When In(101) on Li2SiO3(100) (lithium metasilicate structure) is calculated with r2SCAN+rVV10 with HSE06 band edges, the n-type Schottky barrier height is 3.04 eV.
We ran r2SCAN+rVV10 with HSE06 band edges on the 1L WSe2/NiAl(110) interface (remark: this method failed a lab check: a barrier's change between two contacts, against spectra) and found that its n-type Schottky barrier height is 0.712 eV and its p-type Schottky barrier height is 1.04 eV.
When cuprite Cu2O(111) contacted by hexagonal V2AlC(0001) is calculated with r2SCAN+rVV10 with HSE06 band edges (remark: this method failed a lab check: a barrier's change between two metals on one substrate), the n-type Schottky barrier height is 0.692 eV and the p-type Schottky barrier height is 1.26 eV.
When cubic Cu3NbS4(110) contacted by fcc Au(111) is calculated with r2SCAN+rVV10 with HSE06 band edges (remark: this method failed a lab check: a barrier's change between two metals on one substrate), the n-type Schottky barrier height is 1.48 eV and the p-type Schottky barrier height is 1.09 eV.
We ran r2SCAN+rVV10 with HSE06 band edges on orthorhombic GeAsSe(001) contacted by NaCl-type LaBi(100) (remark: this method failed a lab check: a barrier's change between two metals on one substrate) and found that its n-type Schottky barrier height is 0.416 eV and its p-type Schottky barrier height is 1.86 eV.
We ran r2SCAN+rVV10 with HSE06 band edges on β-ZrMo2O8(001) contacted by orthorhombic SrSn(010) (remark: this method failed a lab check: a barrier's change between two metals on one substrate) and found that its n-type Schottky barrier height is 0.399 eV and its p-type Schottky barrier height is 3.93 eV.
We ran r2SCAN+rVV10 with HSE06 band edges on Zr(0001) on BaO-ended BaZrO3(001) (cubic perovskite structure) and found that its n-type Schottky barrier height is 0.433 eV.
We ran r2SCAN+rVV10 with HSE06 band edges on tetragonal TeO2(100) contacted by hexagonal Cr2AlC(0001) (remark: this method failed a lab check: a barrier's change between two metals on one substrate) and found that its n-type Schottky barrier height is 2.12 eV and its p-type Schottky barrier height is 2.00 eV.
We ran r2SCAN+rVV10 with HSE06 band edges on zinc-blende ZnTe(110) contacted by tetragonal Zr5Te4(100) (remark: this method failed a lab check: a barrier's change between two metals on one substrate) and found that its n-type Schottky barrier height is 0.789 eV and its p-type Schottky barrier height is 1.24 eV.
When the Ge(001)/La interface is calculated with r2SCAN with HSE06 band edges (remark: this method failed a lab check: a barrier's change between two contacts on one III–V crystal; this method failed a lab check: a barrier's change between two nitrides or other such compounds on Si or Ge), the n-type Schottky barrier height is 0.216 eV and the p-type Schottky barrier height is 0.436 eV.
We ran r2SCAN+rVV10 with HSE06 band edges on the 1L HfS2/1T-TaSe2 interface (remark: this method failed a lab check: a barrier's change between two contacts, against spectra) and found that its n-type Schottky barrier height is 0.326 eV and its p-type Schottky barrier height is 1.73 eV.
We ran r2SCAN+rVV10 with HSE06 band edges on orthorhombic Ag3AsS4(010) contacted by rutile RuO2(110) (remark: this method failed a lab check: a barrier's change between two metals on one substrate) and found that its n-type Schottky barrier height is 0.564 eV and its p-type Schottky barrier height is 1.02 eV.